First-principles data

Formula  Space group  Case  Theory  Result
NaIrSeS  P3m1, no. 156  (10-13) slab  r2SCAN+rVV10  surface energy per unit area 0.89 J m-2
Na2CrO3  Cc, no. 9  (010) slab  DFT-r2SCAN  surface energy per unit area 0.96 J m-2
YbPtGaAl  Pnma  -  DFT-r2SCAN  B_0 88 GPa
HoGaO3  Ia-3, no. 206  -  DFT-r2SCAN  shear modulus 79 GPa; modulus of elasticity in tension 205 GPa